Calculated properties

According to GGA-PBEsol, Nd2NiO4 [Fmmm] has a net magnetic moment μ of 0.00 μ_B/atom.
According to SCAN, FeCoZnSi [F-43m] (at 3 GPa) has a net magnetic moment μ of 1.00 μ_B/atom.
According to PBE+U, SrCoV3O8 [R-3m] has a net magnetic moment μ of 0.00 μ_B/atom.
At the GGA-PBEsol level, VMoN2 [P4/mmm] shows a net magnetic moment μ of 0.09 μ_B/atom.
According to GGA-PBEsol, Nd₂HgSiO₆ [P4/mmm] has a net magnetic moment μ of 0.68 μ_B/atom.
At the HSE06 hybrid DFT level, Ba2Mn2Sb2O [P63/mmc] shows a net magnetic moment μ of 1.43 μ_B/atom.
According to PBE+U, Rb₂CuCoF₆ [C2/m] has a net magnetic moment μ of 0.40 μ_B/atom.
At the GGA-PBEsol level, Sr₂FeTeO₆ [Fm-3m] shows a net magnetic moment μ of 0.41 μ_B/atom.
At the PBE0 level, spinel MnRh₂O₄ (+6.75% shear strain between [001] and [110]) shows a net magnetic moment μ of 0.00 μ_B/atom.
At the PBEsol+U level, a nanosheet of CuCl₂ (+1.5% uniaxial strain in its plane, at right angles to a shortest lattice vector) (remark: doubtful: it relaxed to a cell whose proportions differ from the given one's by over 8%) shows a net magnetic moment μ of 0.33 μ_B/atom.
At the PBE+U level, Ag₄V₃CoO₈ [C2/m] shows a net magnetic moment μ of 0.50 μ_B/atom.
At the GGA-PBE level, Cr₃FeSi₄ [R3] (+3.6% biaxial strain in the (0001) plane, other dimensions held) shows a net magnetic moment μ of 0.42 μ_B/atom.
According to DFT-LDA, PdNi [P-6m2] has a net magnetic moment μ of 0.53 μ_B/atom.
According to PBE+U, Na₃V₄O₈ [Pmmn] has a net magnetic moment μ of 0.47 μ_B/atom.
At the vdW-DF2 level, ordered W₀.₅Mo₀.₅Co₃ [P-6m2] (+1% uniaxial strain along [11-20]) shows a net magnetic moment μ of 0.23 μ_B/atom.
At the r2SCAN meta-GGA level, WMoFeB2 [Cmmm] shows a net magnetic moment μ of 0.50 μ_B/atom.